Simulation summary

TiCo6Ge4Si2 (P-6m2) by PET-OMat-S (machine-learned potential) → mean atomic volume 12.6 A^3/atom
Ag2SnPbI6 (P4/m) by HSEsol → calculated band-gap energy 0.63 eV